Computed values

* Ru at the coincidence interface of Mo(110) with Ti(0001), one solute atom per 1.05 nm², matched at 15:14 surface cells, rotated by 0.4°, Ti strained by 1.4% and -0.6%: PBEsol (remark: not checked against measurements; an idealized interface, with no sites tried inside the Ti; the partner has distorted; may depend strongly on the coverage) energy change on moving the solute from a substitutional site in bulk Mo to the most stable segregation site -2.60 eV
* Ir-doped Σ9 (114)[1-10] symmetric tilt grain boundary in bcc Mo, substitutional at the most compressed Mo site, one solute per 0.84 nm²: r²SCAN (remark: this method missed its lab check) ΔE_seg (bulk Mo substitutional reference, negative = exothermic segregation) -1.48 eV
* La segregated to the coincidence interface between Mo(001) and TiN(001), substituting at the Mo site of greatest compression, areal density one solute per 0.79 nm², 8:9 cell matching, rotation angle 45°, TiN in-plane strains of -0.7% and -0.7%: r²SCAN (remark: not checked against measurements; an idealized interface, with no sites tried inside the TiN) ΔE_seg (bulk Mo substitutional reference, negative = exothermic segregation) -1.10 eV
* Ag at the Mo(110)/Si-terminated 3C-SiC(111) coincidence interface, areal solute density 1/0.84 nm⁻², commensurate 6:5 surface cells, θ = 19.5°, ε(SiC) = 2.3%, 0.2%: RPBE (remark: not checked against measurements; an idealized interface, with no sites tried inside the SiC) energy change on moving the solute from a substitutional site in bulk Mo to the most stable segregation site -0.81 eV